Calculated properties

RPBE on r2SCAN+rVV10 geometries predicts that an orthorhombic (Pca2_1) Hf0.5Zr0.5O2(001) ferroelectric capacitor with Ti-terminated TiN(111) electrodes at zero bias (8 cation planes thick, ordered alloy, rock-salt TiN strained to fit the film, abrupt single-domain model, polarization counted from cubic fluorite, with Sc in place of all the outermost cations and 1/2 O removed for each outermost cation at its top interface, polarized away from the top interface) (remark: the same calculation in HSE06 missed its lab check; the film became distorted at an interface) has an electron barrier height for polarization directed away from the interface of 1.83 eV, a conduction-band offset from the electrode Fermi level (P toward the interface) of 0.31 eV, a hole injection barrier at the electrode from which the polarization points away of 2.31 eV and a hole Schottky barrier height with polarization pointing toward the interface of 3.82 eV.
rev-vdW-DF2 gives the band of the Hf-F stretch of F bonded to two Hf (mixed with the antisymmetric Hf-F stretch of F bonded to three Hf; the higher in wavenumber of 2 such; 9 modes per cell) on fluorinated monoclinic HfO2(-111), with 18.3 F per nm² (lateral cell size 1.3 nm²) (remark: not checked against measurements) a surface-normal component of the infrared intensity per cell of 52 km/mol.
r2SCAN+rVV10 predicts that pyridine adsorbed on fluorinated wurtzite ZnO(0001), with 5.6 bridging F per nm² (coverage 0.92 per nm², intact) (remark: the slab has an unscreened polarization field; a bond of the surface opens) has a Bader charge on the adsorbate (net, positive for electron loss) of 0.12 e and a vacuum energy level shift on adsorption of -1.40 eV.
hybrid DFT (HSE06) predicts that an O vacancy with added S near the interface of amorphous HfO2 on amorphous SiO2 (0.3 Å into the amorphous HfO2 from interface 1) (remark: one site in one model; not checked against measurements) has an energy required to remove the S atom to a free neutral atom at fixed defect charge +1 of 3.26 eV, an energy required to remove the S atom to a free neutral atom at fixed defect charge 0 of 4.72 eV and a detachment energy of sulfur as a free atom when the Fermi level lies at the conduction band edge of amorphous HfO2 of 5.26 eV.